Calculations on YRhTeO₆ (No. 163) with r2SCAN meta-GGA yield an Y 4d electron count per atom (filled states) of 1.0, an occupied Y 4d band centre relative to the VBM of -4.36 eV, a Rh 4d electron count per atom (filled states) of 7.3, an occupied Rh 4d band centre relative to the VBM of -2.05 eV, a Te 5s electron count per atom (filled states) of 0.8 and an occupied Te 5s band centre relative to the VBM of -10.43 eV.
With r2SCAN meta-GGA, we obtain for ScNiPb (No. 189) a Pb 6p electron count per atom (filled states) of 3.1 and a barycentre of the filled part of the Pb 6p band referenced to the Fermi energy of -3.22 eV.
With r2SCAN meta-GGA, we obtain for Sc₆Zn₅Ge (No. 65) a Ge 4p electron count per atom (filled states) of 3.6 and a barycentre of the filled part of the Ge 4p band referenced to the Fermi energy of -2.79 eV.
Calculations on Hf₃Pt₄Sb₄ (No. 121) with r2SCAN meta-GGA yield a Hf 5d electron count per atom (filled states) of 3.0, an occupied Hf 5d band centre relative to the VBM of -2.80 eV, a Pt 5d electron count per atom (filled states) of 8.9, an occupied Pt 5d band centre relative to the VBM of -3.97 eV, a Sb 5s electron count per atom (filled states) of 1.6 and an occupied Sb 5s band centre relative to the VBM of -9.78 eV.
With r2SCAN meta-GGA, we obtain for Ca₃AlP₃ (No. 14) an Al 3p electron count per atom (filled states) of 2.0, a P 3p electron count per atom (filled states) of 4.7 and an occupied P 3p band centre relative to the VBM of -1.60 eV.
Calculations on La₈Ir₃PtTe₄ (No. 166) with r²SCAN+rVV10 yield a La 5d electron count per atom (filled states) of 2.0, a barycentre of the filled part of the La 5d band referenced to the Fermi energy of -2.75 eV, a La 4f electron count per atom (filled states) of 0.2, a barycentre of the filled part of the La 4f band referenced to the Fermi energy of -2.25 eV, an Ir 5d electron count per atom (filled states) of 8.1 and a barycentre of the filled part of the Ir 5d band referenced to the Fermi energy of -2.47 eV.
Calculations on thorium diselenide (No. 62) with r²SCAN+rVV10 yield a Th 6d electron count per atom (filled states) of 2.3, a Th 5f electron count per atom (filled states) of 0.6, an occupied Th 5f band centre relative to the VBM of -1.86 eV, a Se 4p electron count per atom (filled states) of 4.5 and an occupied Se 4p band centre relative to the VBM of -2.59 eV.
With r2SCAN meta-GGA, we obtain for Ni₂Zn₂Ga (No. 12) a Ga 4p electron count per atom (filled states) of 3.0 and a barycentre of the filled part of the Ga 4p band referenced to the Fermi energy of -4.48 eV.
Calculations on ScFe6Al6 (Immm) with r2SCAN meta-GGA yield a Sc 3d electron count per atom (filled states) of 2.0, a barycentre of the filled part of the Sc 3d band referenced to the Fermi energy of -2.00 eV, a Fe 3d electron count per atom (filled states) of 6.8, a barycentre of the filled part of the Fe 3d band referenced to the Fermi energy of -2.41 eV, an Al 3p electron count per atom (filled states) of 2.4 and a barycentre of the filled part of the Al 3p band referenced to the Fermi energy of -3.51 eV.
Calculations on HfBr4 (P2/c) with r²SCAN+rVV10 yield a Hf 5d electron count per atom (filled states) of 2.5, a Br 4p electron count per atom (filled states) of 5.3 and an occupied Br 4p band centre relative to the VBM of -1.66 eV.
With r2SCAN meta-GGA, we obtain for Ca₂CuZn (No. 123) a Cu 3d electron count per atom (filled states) of 9.9, a barycentre of the filled part of the Cu 3d band referenced to the Fermi energy of -2.67 eV, a Zn 3d electron count per atom (filled states) of 10 and a barycentre of the filled part of the Zn 3d band referenced to the Fermi energy of -7.26 eV.
Calculations on CsSiB₃O₇ (No. 33) with r2SCAN meta-GGA yield an O 2p electron count per atom (filled states) of 5.0 and an occupied O 2p band centre relative to the VBM of -2.91 eV.
With r2SCAN meta-GGA, we obtain for NiAuZn₂ (No. 139) a Ni 3d electron count per atom (filled states) of 9.1, a barycentre of the filled part of the Ni 3d band referenced to the Fermi energy of -1.66 eV, an Au 5d electron count per atom (filled states) of 9.7, a barycentre of the filled part of the Au 5d band referenced to the Fermi energy of -5.68 eV, a Zn 3d electron count per atom (filled states) of 10 and a barycentre of the filled part of the Zn 3d band referenced to the Fermi energy of -7.88 eV.
Calculations on NbClF₈ (No. 54) with r²SCAN+rVV10 yield a Nb 4d electron count per atom (filled states) of 2.2, an occupied Nb 4d band centre relative to the VBM of -3.61 eV, a Cl 3p electron count per atom (filled states) of 3.4, an occupied Cl 3p band centre relative to the VBM of -4.46 eV, a F 2p electron count per atom (filled states) of 5.4 and an occupied F 2p band centre relative to the VBM of -2.51 eV.
With r2SCAN meta-GGA, we obtain for pyrochlore yttrium hafnate (No. 227) an Y 4d electron count per atom (filled states) of 1.1, an occupied Y 4d band centre relative to the VBM of -2.66 eV, a Hf 5d electron count per atom (filled states) of 1.7, an occupied Hf 5d band centre relative to the VBM of -3.20 eV, an O 2p electron count per atom (filled states) of 5.0 and an occupied O 2p band centre relative to the VBM of -2.08 eV.
Calculations on C₂₇H₂₄FeN₂ (No. 1) with r²SCAN+rVV10 yield a N 2p electron count per atom (filled states) of 3.3, an occupied N 2p band centre relative to the VBM of -4.44 eV, a H 1s electron count per atom (filled states) of 0.7, an occupied H 1s band centre relative to the VBM of -6.62 eV, a Fe 3d electron count per atom (filled states) of 6.7 and an occupied Fe 3d band centre relative to the VBM of -0.62 eV.
Calculations on BaNiS₂ (No. 63) with r2SCAN meta-GGA yield a Ba 5p electron count per atom (filled states) of 6.0, an occupied Ba 5p band centre relative to the VBM of -13.14 eV, a Ni 3d electron count per atom (filled states) of 8.7, an occupied Ni 3d band centre relative to the VBM of -1.73 eV, a S 3p electron count per atom (filled states) of 5.0 and an occupied S 3p band centre relative to the VBM of -3.36 eV.
With r2SCAN meta-GGA, we obtain for Ce₃As₂N₂ (No. 12) a Ce 5d electron count per atom (filled states) of 1.9, an occupied Ce 5d band centre relative to the VBM of -2.71 eV, a Ce 4f electron count per atom (filled states) of 1.0, an occupied Ce 4f band centre relative to the VBM of -1.24 eV, an As 4s electron count per atom (filled states) of 1.5 and an occupied As 4s band centre relative to the VBM of -9.64 eV.
Calculations on Ni₅ZnSb (No. 123) with r2SCAN meta-GGA yield a Ni 3d electron count per atom (filled states) of 8.9, a barycentre of the filled part of the Ni 3d band referenced to the Fermi energy of -1.81 eV, a Zn 3d electron count per atom (filled states) of 10, a barycentre of the filled part of the Zn 3d band referenced to the Fermi energy of -7.19 eV, a Sb 5s electron count per atom (filled states) of 1.6 and a barycentre of the filled part of the Sb 5s band referenced to the Fermi energy of -10.29 eV.
With r2SCAN meta-GGA, we obtain for BaMg₂Au₄Al (No. 166) a Ba 5p electron count per atom (filled states) of 6.0, a barycentre of the filled part of the Ba 5p band referenced to the Fermi energy of -13.76 eV, an Au 5d electron count per atom (filled states) of 9.8, a barycentre of the filled part of the Au 5d band referenced to the Fermi energy of -5.07 eV, an Al 3p electron count per atom (filled states) of 2.9 and a barycentre of the filled part of the Al 3p band referenced to the Fermi energy of -4.21 eV.
Calculations on lanthanum borate (No. 63) with r2SCAN meta-GGA yield an O 2p electron count per atom (filled states) of 4.8 and an occupied O 2p band centre relative to the VBM of -2.22 eV.
Calculations on TaMoRh₆ (No. 123) with r2SCAN meta-GGA yield a Ta 5d electron count per atom (filled states) of 3.7, a barycentre of the filled part of the Ta 5d band referenced to the Fermi energy of -3.56 eV, a Mo 4d electron count per atom (filled states) of 5.0, a barycentre of the filled part of the Mo 4d band referenced to the Fermi energy of -3.54 eV, a Rh 4d electron count per atom (filled states) of 8.2 and a barycentre of the filled part of the Rh 4d band referenced to the Fermi energy of -3.30 eV.
Calculations on Cu₁₃Al₃ (No. 38) with r2SCAN meta-GGA yield a Cu 3d electron count per atom (filled states) of 9.8, a barycentre of the filled part of the Cu 3d band referenced to the Fermi energy of -3.36 eV, an Al 3p electron count per atom (filled states) of 2.8 and a barycentre of the filled part of the Al 3p band referenced to the Fermi energy of -4.24 eV.
With r²SCAN+rVV10, we obtain for C10H8CoN2S2 (C2/c) a N 2p electron count per atom (filled states) of 3.4, an occupied N 2p band centre relative to the VBM of -5.48 eV, a H 1s electron count per atom (filled states) of 0.7, an occupied H 1s band centre relative to the VBM of -6.74 eV, a Co 3d electron count per atom (filled states) of 7.4 and an occupied Co 3d band centre relative to the VBM of -2.11 eV.